Simulation summary

formula	case	theory	remark	result
gaseous CF3OCH3	name: methyl trifluoromethyl ether	binary-encounter-Bethe (BEB) theory on G0W0 levels//ωB97X-D3(BJ)	not checked against measurements	total electron-impact ionization cross section at 15 eV 0.171 Å²; total electron-impact ionization cross section at 20 eV 1.32 Å²; total electron-impact ionization cross section at 30 eV 4.12 Å²; total electron-impact ionization cross section at 50 eV 7.27 Å²; total electron-impact ionization cross section at 70 eV 8.56 Å²; total electron-impact ionization cross section at 100 eV 9.11 Å²
gaseous SnF4(NHMe2)	name: (dimethylamine)tetrafluorotin	binary-encounter-Bethe (BEB) theory on G0W0 levels//ωB97X-D3(BJ)	not checked against measurements	total electron-impact ionization cross section at 15 eV 0.305 Å²; total electron-impact ionization cross section at 20 eV 3.01 Å²; total electron-impact ionization cross section at 30 eV 8.00 Å²; total electron-impact ionization cross section at 50 eV 13.1 Å²; total electron-impact ionization cross section at 70 eV 14.9 Å²; total electron-impact ionization cross section at 100 eV 15.4 Å²
gaseous HNO3	name: nitric acid	binary-encounter-Bethe (BEB) theory on G0W0 levels//ωB97X-D3(BJ)	not checked against measurements	total electron-impact ionization cross section at 15 eV 0.308 Å²; total electron-impact ionization cross section at 20 eV 1.22 Å²; total electron-impact ionization cross section at 30 eV 3.12 Å²; total electron-impact ionization cross section at 50 eV 5.18 Å²; total electron-impact ionization cross section at 70 eV 6.00 Å²; total electron-impact ionization cross section at 100 eV 6.30 Å²
gaseous C2H6	name: ethane	binary-encounter-Bethe (BEB) theory on G0W0 levels//ωB97X-D3(BJ)	not checked against measurements	total electron-impact ionization cross section at 15 eV 0.458 Å²; total electron-impact ionization cross section at 20 eV 1.94 Å²; total electron-impact ionization cross section at 30 eV 4.18 Å²; total electron-impact ionization cross section at 50 eV 5.99 Å²; total electron-impact ionization cross section at 70 eV 6.35 Å²; total electron-impact ionization cross section at 100 eV 6.17 Å²
gaseous TeOF4	name: tetrafluorooxotellurium	binary-encounter-Bethe (BEB) theory on G0W0 levels//ωB97X-D3(BJ)	not checked against measurements	total electron-impact ionization cross section at 15 eV 0.155 Å²; total electron-impact ionization cross section at 20 eV 1.29 Å²; total electron-impact ionization cross section at 30 eV 4.15 Å²; total electron-impact ionization cross section at 50 eV 7.34 Å²; total electron-impact ionization cross section at 70 eV 8.69 Å²; total electron-impact ionization cross section at 100 eV 9.29 Å²
gaseous TaOCl3	name: trichlorooxotantalum	binary-encounter-Bethe (BEB) theory on G0W0 levels//ωB97X-D3(BJ)	not checked against measurements	total electron-impact ionization cross section at 15 eV 1.40 Å²; total electron-impact ionization cross section at 20 eV 5.14 Å²; total electron-impact ionization cross section at 30 eV 10.1 Å²; total electron-impact ionization cross section at 50 eV 14.1 Å²; total electron-impact ionization cross section at 70 eV 15.1 Å²; total electron-impact ionization cross section at 100 eV 14.7 Å²
gaseous SnF4(OMe2)	name: (dimethyl ether)tetrafluorotin	binary-encounter-Bethe (BEB) theory on G0W0 levels//ωB97X-D3(BJ)	not checked against measurements	total electron-impact ionization cross section at 15 eV 0.242 Å²; total electron-impact ionization cross section at 20 eV 2.72 Å²; total electron-impact ionization cross section at 30 eV 7.49 Å²; total electron-impact ionization cross section at 50 eV 12.4 Å²; total electron-impact ionization cross section at 70 eV 14.2 Å²; total electron-impact ionization cross section at 100 eV 14.8 Å²
gaseous CoF2(OH)	name: difluoro(hydroxo)cobalt	binary-encounter-Bethe (BEB) theory on Hartree-Fock orbitals with an ωB97M-V threshold	not checked against measurements	total electron-impact ionization cross section at 15 eV 0.0655 Å²
gaseous Be(OH)2	name: dihydroxoberyllium	binary-encounter-Bethe (BEB) theory on G0W0 levels//ωB97X-D3(BJ)	not checked against measurements	total electron-impact ionization cross section at 15 eV 0.520 Å²; total electron-impact ionization cross section at 20 eV 1.64 Å²; total electron-impact ionization cross section at 30 eV 3.38 Å²; total electron-impact ionization cross section at 50 eV 5.05 Å²; total electron-impact ionization cross section at 70 eV 5.57 Å²; total electron-impact ionization cross section at 100 eV 5.64 Å²
gaseous C6F14	name: perfluorohexane	binary-encounter-Bethe (BEB) theory on G0W0 levels//ωB97X-D3(BJ)	not checked against measurements	total electron-impact ionization cross section at 15 eV 0.0988 Å²; total electron-impact ionization cross section at 20 eV 2.07 Å²; total electron-impact ionization cross section at 30 eV 9.03 Å²; total electron-impact ionization cross section at 50 eV 17.8 Å²; total electron-impact ionization cross section at 70 eV 21.8 Å²; total electron-impact ionization cross section at 100 eV 23.9 Å²